DFT results

ferroelectric orthorhombic HfO2, Mn interstitial | DD-RSH-CAM (remark: a lower state may be missing; this method missed its lab check on levels) | emission width at 300 K (electron capture at charge +3): 0.90 eV